Computed values

Crystal & Symmetry & Case & Functional & Remark & Result \\
\hline
TbNi2Si2 & I4/mmm & Cu substituting for Si, 1 in 10 & PBEsol & - & DOS within ~0.4 eV of EF 1.801 states/eV per atom; spin polarization ratio near the Fermi energy -64.03 %; net spin magnetization integrated over the cell 30.57 μB; maximum atom-resolved spin moment 5.974 μB \\
Al₂AsSb & C2/m, monoclinic & point defect Ge_Sb, substitution level 1/18 & PBEsol & - & DOS within ~0.4 eV of EF 0.375 states/eV per atom \\
Mn₅Si & P6̄2m, hexagonal & point defect Si_Mn× (next to 9 Mn and 3 Si), 36-atom supercell & r²SCAN & doubtful: the cells may be in different spin or electronic states, so their differences needn't come from the stated change & DOS within ~0.4 eV of EF 0.897 states/eV per atom; net spin magnetization integrated over the cell 18.01 μB \\
Al₄N₂PAs & R3m, rhombohedral & point defect Hg_Al (site 4 of 4), substitution level 1/16 & r²SCAN & - & DOS within ~0.4 eV of EF 0.084 states/eV per atom \\
WMo₇N₄ & Pmm2, orthorhombic & point defect V_Mo× (site 4 of 7), 24-atom supercell & r²SCAN & - & DOS within ~0.4 eV of EF 0.535 states/eV per atom \\
Ru₃CoRh₂Al₆ & Cmmm, orthorhombic & point defect V_Ru× (site 2 of 2), 36-atom supercell & r²SCAN & - & DOS within ~0.4 eV of EF 0.417 states/eV per atom \\
Sc₂Ag₃ & I4/mmm, tetragonal & - & LDA & - & DOS within ~0.4 eV of EF 0.733 states/eV per atom \\
Hf₅Ti₂C₃N₄ & R3m, rhombohedral & - & v2-sregTM & - & DOS within ~0.4 eV of EF 0.274 states/eV per atom \\
Be₈HfZr₃ & Fmmm, orthorhombic & - & optB86b-vdW & - & DOS within ~0.4 eV of EF 0.680 states/eV per atom \\
MoBiO₄ & Pnc2, orthorhombic & point defect Bi_Mo×, 24-atom supercell & r2SCAN+rVV10 & - & DOS within ~0.4 eV of EF 0.174 states/eV per atom; spin polarization ratio near the Fermi energy 54.38 %; net spin magnetization integrated over the cell 0.938 μB; maximum atom-resolved spin moment 0.216 μB \\
Ta₄V₂C₃ & P3m1, trigonal & neutral native vanadium interstitial, 36-atom supercell & HSE06 & - & DOS within ~0.4 eV of EF 0.287 states/eV per atom \\
MgYPt2 & Fm-3m & neutral Y vacancy, 32-atom cell & BEEF-vdW & - & DOS within ~0.4 eV of EF 0.404 states/eV per atom \\
Nb2Ge & I4/mcm & Ti substituting for Nb, 1 in 16 & HSE06 & - & DOS within ~0.4 eV of EF 0.535 states/eV per atom \\
Hf₂CoCu₃Al₂ & P3m1, trigonal & - & r2SCAN+rVV10 & - & DOS within ~0.4 eV of EF 0.468 states/eV per atom \\
WNi₇ & P6̄m2, hexagonal & - & r2SCAN-L & doubtful: the average over energy may be far from the value at the Fermi level itself, and can even change the other way & DOS within ~0.4 eV of EF 1.273 states/eV per atom \\
Mg₃Ir₂ZnSi₂ & P3m1, trigonal & point defect Cd_Mg (next to 4 Ir, 4 Mg and 3 Si), substitution level 1/12 & rVV10 & - & DOS within ~0.4 eV of EF 0.244 states/eV per atom \\
YMo₂Si₂C & P4/mmm, tetragonal & - & r2SCAN+D3(BJ)-ATM & - & DOS within ~0.4 eV of EF 0.489 states/eV per atom \\
Mg2Ni3As & P63/mmc & Ag substituting for Mg, 1 in 12 & HISS & - & DOS within ~0.4 eV of EF 0.357 states/eV per atom \\
Co₂NiCu & P3m1, trigonal & point defect V_Cu×, 36-atom supercell & r²SCAN & - & DOS within ~0.4 eV of EF 0.744 states/eV per atom; spin polarization ratio near the Fermi energy -58.74 %; maximum atom-resolved spin moment 1.903 μB \\
VCuZn6 & P4/mmm & neutral Zn-on-V antisite, 32-atom cell & PBEsol & - & DOS within ~0.4 eV of EF 0.401 states/eV per atom; spin polarization ratio near the Fermi energy 10.10 %; net spin magnetization integrated over the cell 2.594 μB; maximum atom-resolved spin moment 1.089 μB \\
HfNi₁₅Mn₁₆ & Fm3̄m, cubic & - & r²SCAN & - & DOS within ~0.4 eV of EF 0.477 states/eV per atom; spin polarization ratio near the Fermi energy -30.31 %; maximum atom-resolved spin moment 3.840 μB \\
eta-carbide Nb₃Cr₃C & - & point defect Ta_Nb, substitution level 1/12 & AM05 & doubtful: the average over energy may be far from the value at the Fermi level itself, and can even change the other way & DOS within ~0.4 eV of EF 0.820 states/eV per atom \\
Pt & I4/mmm, tetragonal & point defect Y_Pt, substitution level 1/36 & PBEsol & - & DOS within ~0.4 eV of EF 1.374 states/eV per atom \\
NaSr₂Ta₃O₉ & P3̄m1, trigonal & - & PBEsol & - & DOS within ~0.4 eV of EF 0.188 states/eV per atom \\
Hf₃Ta₂S₂Se₈ & P1, triclinic & point defect I_Se (site 1 of 8), substitution level 1/16 & MVS & - & DOS within ~0.4 eV of EF 0.206 states/eV per atom \\
MgScCo₄B₄ & P4/mmm, tetragonal & point defect Co_B× (site 1 of 2), 40-atom supercell & r2SCAN+rVV10 & - & DOS within ~0.4 eV of EF 0.482 states/eV per atom \\
La₂Pd₄AuAl₃ & P4̄m2, tetragonal & point defect Au_Al× (5-fold site), 40-atom supercell & PBEsol & - & DOS within ~0.4 eV of EF 0.552 states/eV per atom \\
Pd2In3 & P-3m1 & Y substituting for Pd, 1 in 18 & r²SCAN & - & DOS within ~0.4 eV of EF 0.299 states/eV per atom \\
ZrMo3S5Te3 & P3m1 & - & LDA & - & DOS within ~0.4 eV of EF 0.301 states/eV per atom; maximum atom-resolved spin moment 0.001 μB \\
Mg₁₄InBi & P4/mmm, tetragonal & point defect Bi_Mg× (site 3 of 5), 32-atom supercell & PBEsol & - & DOS within ~0.4 eV of EF 0.423 states/eV per atom \\
In₂CuAu₃Sn₃ & P3m1, trigonal & point defect Zn_In (4-fold site), substitution level 1/8 & PBEsol & - & DOS within ~0.4 eV of EF 0.350 states/eV per atom \\
BaAuSn & P6₃/mmc, hexagonal & point defect Pb_Sn, substitution level 1/8 & r2SCAN+SOC & - & DOS within ~0.4 eV of EF 0.773 states/eV per atom \\